Calculated properties

Compound	Symmetry	Case	Functional	Result
ZrCS	C2/m	-2% biaxial strain in the (001) plane	PET-OMat-S (machine-learned potential)	cell volume per atom 14.7 A^3/atom
alpha-quartz SiO2	P3221	-0.5% biaxial strain in the (0001) plane	Tersoff (force field)	ΔE vs. the undeformed cell 0.228 meV/atom; average of the two in-plane principal stresses (tension taken as positive) -0.538 GPa
SrMgH4	P4/mmm	-	AM05	near-Fermi-level density of states (DOS, window half-width ≈ 0.2 eV) 0.056 states/eV per atom
LuInGa2O6	R3	-1.6% biaxial strain parallel to (0001)	PET-MAD-S 1.6 (machine-learned potential)	cell volume per atom 11.1 A^3/atom